Mg2Ge2AsP3 (C2) | Boltzmann equation in r2SCAN | share of the lattice thermal conductivity that is tunnelling between modes at 300 K by the Boltzmann equation in r2SCAN: 0.51 % | ratio of the best direction's lattice thermal conductivity to the worst's at 300 K by the Boltzmann equation in r2SCAN: 1.18 | lattice thermal conductivity in its worst direction at 300 K by the Boltzmann equation in r2SCAN: 15.98 W/(m K) | mean width of the phonons, as a share of their frequency, at 300 K by the Boltzmann equation in r2SCAN: 0.72 % | mean lattice thermal conductivity at 300 K by the Boltzmann equation in r2SCAN: 17.61 W/(m K) | mean lattice thermal conductivity in r2SCAN at 300 K in grains of 20 nm: 3.68 W/(m K)
LiZn3Ga (010) (P21/m) | r2SCAN | work function: 4.25 eV